According to r2SCAN+rVV10, AgCd₂GaSe₂S₂ in Cm, no. 8 has a rms displacement at 298 K (Ga, a) of 0.110 Å, a rms displacement at 298 K (Ga, b) of 0.124 Å, a rms displacement at 298 K (Ga, c) of 0.123 Å, a rms displacement at 298 K (Se, a) of 0.138 Å, a rms displacement at 298 K (Se, b) of 0.142 Å and a rms displacement at 298 K (Se, c) of 0.149 Å.